Calculated properties

MACE-MPA-0 (machine-learned potential) run on PbSi2Ge3 (space group Imm2) finished: formation energy = 0.16 eV/atom
PBE run on GeSi11 (space group P3m1), substitutional P on the Si site (site 3 of 11), 1 in 44 (remark: doubtful) finished: net spin moment of the cell = 0.010 μB, largest spin moment on one atom = 0.000 μB